DFT results

Formula & System & Method & Remark & Result \\
\hline
perovskite SrHfO3 with 1 Y for Hf and 1 Ta for Hf in 8 formula units & lowest arrangement found, stress-free, space group P-1 & DFT-PBEsol & not checked against measurements & lowest non-acoustic phonon frequency at the gamma point (40-atom cell, LO-TO splitting omitted) 61 1/cm; highest long-wavelength optical phonon frequency (40-atom cell, no longitudinal-transverse splitting) 806 1/cm \\
perovskite SrTiO$_3$ with 4 Sr replaced by La and 4 Ti by Ga in a supercell of 8 formula units & one special quasirandom structure, stress-free, space group P1 & DFT-PBEsol & not checked against measurements & lowest non-acoustic phonon frequency at the gamma point (40-atom cell, LO-TO splitting omitted) 50 1/cm; highest long-wavelength optical phonon frequency (40-atom cell, no longitudinal-transverse splitting) 778 1/cm \\
rutile TiO$_2$ with 1 Mg_Ti and 1 V_O per 8-f.u. cell & most energetically favorable configuration examined, (101) film epitaxially constrained to the IrO$_2$ lattice, symmetry P1 & DFT-PBEsol & not checked against measurements; for one orientation of the dopants & lowest non-acoustic phonon frequency at the gamma point (23-atom cell, LO-TO splitting omitted) 43 1/cm; highest long-wavelength optical phonon frequency (23-atom cell, no longitudinal-transverse splitting) 848 1/cm \\
rutile TiO$_2$ with 2 Al_Ti and 1 V_O per 8-f.u. cell & lowest arrangement found, (110) film strained 50% of the way to the lattice of RuO2, space group Cm & DFT-PBEsol & not checked against measurements & lowest non-acoustic phonon frequency at the gamma point (23-atom cell, LO-TO splitting omitted) 71 1/cm; highest long-wavelength optical phonon frequency (23-atom cell, no longitudinal-transverse splitting) 842 1/cm \\